Co4Au5 [#139], ↑↓↑↓ spin stacking of (001) planes | SCAN+rVV10 | electronic density of states near the Fermi level (within about 0.4 eV) 0.738 states/eV per atom | largest local spin magnetic moment μ_spin 2.120 Bohr magnetons
CaCrMnP2 [#119] | MS-PBEl | electronic density of states near the Fermi level (within about 0.2 eV) 0.366 states/eV per atom | spin polarization near the Fermi level 3.22 % | largest local spin magnetic moment μ_spin 1.931 Bohr magnetons
Zr2TiS2Se4 [#156], -2% isotropic strain within the (0001) plane | rVV10 | mean atomic volume 23.2 A^3/atom
KNp2Te6 [#71], +3% isotropic strain within the (001) plane | HSE06 hybrid DFT (remark: doubtful: the k-points may have missed a band edge, or a crossing of bands) | spin polarization near the Fermi level 77.01 % | largest local spin magnetic moment μ_spin 3.608 Bohr magnetons